DFT results

We ran r2SCAN on interstitial H near the interface of amorphous Al2O3 on amorphous InGaZnO4 (5.2 Å into the amorphous Al2O3 from interface 2, bonded to 1 O at charge +1, bonded to 1 Al at charge -1) (remark: one site in one model; one charge is only metastable; the same calculation in HSE06 missed its lab check) and found that its defect level (+1/0) above E_V of a-InGaZnO4 is 4.47 eV and its defect level (+1/-1) above E_V of a-InGaZnO4 is 2.82 eV.
When the oxygen vacancy complexed with NH in the vicinity of the SiO2/InGaZnO4 interface (both amorphous, model 2) (in the amorphous InGaZnO4, 1.3 Å away from interface 2) is calculated with TASK (remark: one site in one model; the glass itself may hold the carrier; the passivant doesn't stay bonded at the defect; includes a wider rearrangement of the stack; an unsure charge correction; the same calculation in HSE06 missed its lab check), the defect level (+4/+3) above E_V of a-InGaZnO4 is 0.48 eV.
When missing O atom near the interface of amorphous HfO2 with amorphous InGaZnO4 (distance to interface 2 = 2.0 Å, in a-InGaZnO4, nearest neighbors 2 × Ga, 1 × In, 1 × Zn) is calculated with r2SCAN (remark: one site in one model; one charge is only metastable; the glass itself may hold the carrier; a nearby site is lower; a lower state of another sort isn't counted; not converged with the cell's size; a lower structure may be missing; the same calculation in HSE06 missed its lab check), the defect level (+2/0) above E_V of a-InGaZnO4 is 2.10 eV.